{"formula": "LiCd2GaS4", "sg": "I-42m, #121", "xc": "SG4", "directional harmonic mean hole mass ⟨1/m_h*⟩⁻¹ [m_e]": 0.474}
{"formula": "pyrochlore Lu2Sn2O7", "xc": "HISS+SOC", "calculated E_gap [eV]": 5.4}
{"formula": "Ag2CdSiSe4", "sg": "I-42m, #121", "xc": "PBEsol", "remark": "without LO-TO splitting", "highest Γ-point phonon frequency [1/cm]": 399}
{"formula": "LaRu2B2", "sg": "Fddd", "xc": "LDA", "atomic volume [Å3/atom]": 15}
{"formula": "Mn2FeGa", "sg": "F-43m", "case": "-3% biaxial strain in the (001) plane", "xc": "PBEsol", "remark": "doubtful", "lowest optical phonon frequency at Γ (imaginary shown as negative) [1/cm]": 196.5}
{"formula": "Cd2SnGeBr8", "sg": "P-1", "xc": "vdW-DF2", "E_f [eV per atom]": -1.0}
{"formula": "Mo2AlRh", "sg": "Cmmm, #65", "xc": "LDA (VWN)", "remark": "doubtful", "electronic density of states near the Fermi level (within about 0.2 eV) [states/eV per atom]": 0.695, "avg. Fermi velocity v_F [10⁵ m/s]": 4.452}
{"formula": "Ta3W2Ti", "sg": "P3m1, #156", "xc": "PBEsol+DMFT", "calculated E_gap [eV]": 0.0}
{"formula": "Hf3Rh6Zn2Ga", "sg": "Immm, #71", "case": "at 5 GPa", "xc": "HSE06", "atomic volume [Å3/atom]": 15}
{"formula": "stannite Cu2HgGeS4", "sg": "I-42m", "experiment": "Cu2HgGeS4 (high-temperature orthorhombic, Pmn21): band gap 1.6 eV", "xc": "PBE0", "calculated E_gap [eV]": 1.9}
{"formula": "Au2AgZn", "sg": "P4/mmm, #123", "case": "at 8 GPa", "xc": "WC", "electronic density of states near the Fermi level (within about 0.2 eV) [states/eV per atom]": 0.262, "avg. Fermi velocity v_F [10⁵ m/s]": 12.05}
{"formula": "cubic perovskite BaZrO3", "case": "-1% uniaxial strain along [001]", "xc": "PET-MAD-S 1.6+D3(BJ) (machine-learned potential)", "E(ε) − E(0) [meV per atom]": 1.400, "axial stress under uniaxial loading (tensile positive) [GPa]": -3.094}